r2SCAN run on amorphous In-Ga-Zn oxide (In:Ga:Zn = 1:3:2), H atom (of a hydroxyl; nearest O at 0.991 and 1.78 Å; its O has Ga at 2.05 Å (which has 5 O), In at 2.28 Å (5 O), In at 2.34 Å (6 O)) at interstitial H (charge +1; as a hydroxyl; nearest metals Ga at 2.4 Å, Zn at 2.6 Å, In at 2.6 Å, Ga at 2.7 Å and Zn at 2.9 Å) (remark: such values missed their lab check, which had only other elements; a learned potential made the glass) finished: ²H NMR quadrupolar coupling parameter C_Q = 0.216 MHz, electric field gradient asymmetry parameter = 0.10
r2SCAN+rVV10 run on polar orthorhombic (Pca21) Hf0.5Zr0.5O2 with Ti on 12.5% of the cation sites, (001) film at +2% biaxial strain, one quasi-random Hf14Zr14Ti4O64 cell, single domain, axis 1 the long one and 3 along the polarization as counted from fluorite (remark: not checked against measurements) finished: stiffness tensor element c11 = 109 GPa, stiffness tensor element c22 = 332 GPa, stiffness tensor element c33 = 333 GPa, stiffness tensor element c23 = 87 GPa, stiffness tensor element c13 = 10 GPa, stiffness tensor element c12 = 6 GPa
optB88-vdW//rev-vdW-DF2 run on SiI2 adsorbed on the Si-terminated (112) surface of tetragonal WSi2 (remark: the same calculation in rev-vdW-DF2 missed its lab check; a pose with a barely broken bond is lower; some starts fell apart, so it may be short-lived) finished: binding energy to the surface (negative if bound) = -2.43 eV, formation energy relative to HI(g), SiH4(g) and H2(g) = -2.56 eV
transition-state theory on optB88-vdW//r2SCAN+rVV10 run on β-Si3N4(0001) with 6.0 Si-H and 6.0 NH per nm², reaction Si-H* + HfCl4 → Si-HfCl3* + HCl, 1.50 nm² cell, gas at 10 Pa (remark: r2SCAN+rVV10 missed its lab check on sticking probabilities; with estimated vibrations) finished: log₁₀ of the net reaction rate per surface site (s⁻¹) at 150 °C, side reactions ignored = -20.5, log₁₀ of the net reaction rate per surface site (s⁻¹) at 250 °C, side reactions ignored = -16.8, log₁₀ of the net reaction rate per surface site (s⁻¹) at 350 °C, side reactions ignored = -14.3, log₁₀ of the net reaction rate per surface site (s⁻¹) at 450 °C, side reactions ignored = -12.4
HSE06 at r2SCAN's lattice run on low quartz (SiO2), C_i defect, charge -1, C1 symmetry, local vibrational mode: the highest of 2, mainly a stretch of O-C (remark: its lab check passed, but had no case like this) finished: harmonic vibrational frequency = 1362 cm⁻¹
ωB97M-V//PBE0-D3(BJ) run on the gas-phase reaction YCp2Br → YCp2 + Br (remark: not checked against measurements) finished: BDE_298 = 474.4 kJ/mol, Gibbs energy change on reaction at 298 K and 1 bar = 429 kJ/mol, Gibbs energy change on reaction at 500 K and 1 bar = 397 kJ/mol, Gibbs energy change on reaction at 700 K and 1 bar = 365 kJ/mol
RPBE ΔSCF on r2SCAN+rVV10 geometries run on bare Mo(110), surface Mo atom (bonded to 10 Mo, and to N of the adsorbate; 0.1 Å above the adsorbate-free surface's top heavy atom) beside intact adsorbed BuNH2, coverage 0.89 per nm² (remark: its lab check passed, but had no case like this) finished: binding energy Eb of the molybdenum 3d5/2 level with respect to the Fermi energy after calibration to one experimental line = 227.81 eV, ΔBE(Mo 3d5/2) vs. the substrate peak = -0.09 eV
G0W0@r2SCAN + r2SCAN+rVV10 relaxation energies run on indium aluminum arsenide In3AlAs4 in P-43m, Cl_As defect, chemically ordered alloy (remark: spin-orbit coupling matters here, and is left out; not converged with the cell's size; not checked against measurements) finished: (2+/0) defect level above the top of the valence band = 0.90 eV
r2SCAN+rVV10 run on initially bare monoclinic ZrO2(-111), after adsorbing 1.5 HBr per nm², 1.33 nm² cell finished: pre-modification mean Bader charge of surface Zr that becomes bonded to 1 added Br = 2.65 e, final-state mean Bader charge of surface zirconium bonded to 1 added Br = 2.63 e, mean interatomic distance, prior to modification, along the Zr–O back bonds that stay intact, for surface Zr binding 1 added Br = 2.115 angstrom, mean interatomic distance along intact Zr–O back bonds in the modified surface, for surface Zr binding 1 added Br = 2.163 angstrom
PBE0-D3(BJ)//ωB97X-D3(BJ) run on gas-phase addition pathway from MoO2Cl2 + SiH4 to Mo(SiH3O)(OH)Cl2 (remark: not checked against measurements) finished: H(products) − H(reactants) at 298 K = -73.7 kJ/mol
a collision-limit estimate on ωB97M-V//PBE0-D3(BJ) run on the gas-phase reaction GeH3(NCO) → GeH3 + NCO (remark: not checked against measurements) finished: log10 of the upper limit to the high-pressure-limit rate constant (s⁻¹) at 200 °C = -26.8, log10 of the upper limit to the high-pressure-limit rate constant (s⁻¹) at 300 °C = -19.0, log10 of the upper limit to the high-pressure-limit rate constant (s⁻¹) at 400 °C = -13.6
rev-vdW-DF2//r2SCAN+rVV10 run on β-ZrF4(100) with one added ZrF4 unit, ligand transfer F* + SiCl4 → Cl* + SiFCl3, which hands Cl to the added Zr atom (originally bonded to 6 F), periodic surface cell, 1.54 nm² in area (remark: not checked against measurements) finished: reactant adsorption energy before reaction (negative means binding) = -0.34 eV, reaction energy from the separated reactants to the separated products = -0.19 eV, reaction energy from the separated reactants to the adsorbed products, before desorption = -0.51 eV, desorption energy of the volatile product = 0.33 eV